DFT results

At the LAK on r²SCAN geometries level, an O atom (neighbours Zn at 1.91 Å (which has 4 O), In at 2.07 Å (4 O), In at 2.20 Å (5 O); 2.87 Å from the defect) at an O vacancy (charge 0; the missing O was bonded to 3 In; nearest metals In at 1.8 Å, In at 1.9 Å, In at 2.3 Å, Ga at 3.2 Å and Zn at 3.6 Å) in low-density amorphous InGaZnO4 (4.75 g/cm³) (remark: such values missed their lab check; a learned potential made the glass) shows a quadrupole coupling C_Q of ¹⁷O of 4.29 MHz and a field-gradient asymmetry η of 0.69.